When ZnMnFe$_{4}$O$_{8}$ (space group F-43m, no. 216) (gap: HSE06, wavelength: 589, thickness: 500) is calculated with r2SCAN+U with independent particles and HSE06's gap, at long wavelengths, the long-wave refractive index by independent particles is 2.24 and the long-wave birefringence by independent particles is 0.000. When Cu$_{2}$CdSiTe$_{4}$ (space group I-42m, no. 121) (gap: HSE06, wavelength: 589, thickness: 500) is calculated with r2SCAN with independent particles and HSE06's gap, at long wavelengths, the long-wave refractive index by independent particles is 3.08 and the long-wave birefringence by independent particles is 0.099. When layered LiNbO$_{2}$ (gap: HSE06, wavelength: 800, thickness: 500) is calculated with r2SCAN with independent particles and HSE06's gap, at long wavelengths, the long-wave refractive index by independent particles is 2.773 and the long-wave birefringence by independent particles is 0.948. When Cs$_{2}$ZrO$_{3}$ (space group Cmcm, no. 63) (gap: HSE06, wavelength: 589, thickness: 500) is calculated with r2SCAN with independent particles and HSE06's gap, at long wavelengths, the long-wave refractive index by independent particles is 1.82 and the long-wave birefringence by independent particles is 0.054. We ran r2SCAN+U with independent particles and r2SCAN+U's gap, at long wavelengths on Ca2VO3 (space group P-3m1) (gap: own, wavelength: 413, thickness: 200) and found that its long-wave refractive index by independent particles is 2.10 and its long-wave birefringence by independent particles is 0.075. We ran r2SCAN+rVV10 with independent particles and r2SCAN+rVV10's gap, at long wavelengths on Ga$_{3}$AlSb$_{4}$ (space group P-43m, no. 215) (gap: own, wavelength: 589, thickness: 500) and found that its long-wave refractive index by independent particles is 3.73 and its long-wave birefringence by independent particles is 0.000. We ran r2SCAN+U with independent particles and HSE06's gap, at long wavelengths on delafossite CuFeO$_{2}$ (space group R-3m, no. 166) (gap: HSE06, wavelength: 589, thickness: 50) and found that its long-wave refractive index by independent particles is 2.50 and its long-wave birefringence by independent particles is 0.130. When Ga$_{2}$Te$_{5}$ (space group C2/m, no. 12) (gap: own, wavelength: 589, thickness: 500) is calculated with r2SCAN+rVV10 with independent particles and r2SCAN+rVV10's gap, at long wavelengths, the long-wave refractive index by independent particles is 3.763 and the long-wave birefringence by independent particles is 1.012. When Pb$_{3}$SnTe$_{4}$ (space group P4/mmm, no. 123) (gap: own, wavelength: 589, thickness: 500) is calculated with r2SCAN with independent particles and r2SCANh's gap, at long wavelengths, the long-wave refractive index by independent particles is 4.87 and the long-wave birefringence by independent particles is 0.039. When V4O5(PO4)2 (space group P1) (gap: HSE06, wavelength: 365, thickness: 500) is calculated with r2SCAN+U with independent particles and HSE06's gap, at long wavelengths, the long-wave refractive index by independent particles is 2.16 and the long-wave birefringence by independent particles is 0.123. When SrAuO$_{2}$ (space group C2/m, no. 12) (gap: HSE06, wavelength: 589, thickness: 500) is calculated with r2SCAN with independent particles and HSE06's gap, at long wavelengths, the long-wave refractive index by independent particles is 2.30 and the long-wave birefringence by independent particles is 0.343. When orthorhombic perovskite CdTiO$_{3}$ (space group Pnma, no. 62) (gap: HSE06, wavelength: 589, thickness: 500) is calculated with r2SCAN with independent particles and HSE06's gap, at long wavelengths, the long-wave refractive index by independent particles is 2.36 and the long-wave birefringence by independent particles is 0.016.